First-principles data

DD-PBE0 on HSE06 geometries gives an Au-on-Al substitution (AuAl) in AlN (charge -1, spin 1/2, about C3v symmetry, nucleus: Al with 4 N at 1.89 to 1.91 Å, 4.96 Å from the atom with the most spin) (remark: the isotropic part lacks core polarization) an isotropic ²⁷Al hyperfine coupling a of 11.7 MHz and an axial ²⁷Al hyperfine coupling b (A∥ = a + 2b) of 1.50 MHz.
PBEsol on HSE06 geometries gives a H interstitial defect adjacent to a Ca-on-Al substitution (H(i)–Ca(Al)) in alpha-Al2O3 (charge +1, spin 1/2, about C1 symmetry, nucleus: Al with 6 O at 1.85 to 1.98 Å, 1.87 Å from the atom with the most spin) (remark: the isotropic part lacks core polarization) an isotropic ²⁷Al hyperfine coupling a of -10.5 MHz and an axial ²⁷Al hyperfine coupling b (A∥ = a + 2b) of 0.65 MHz.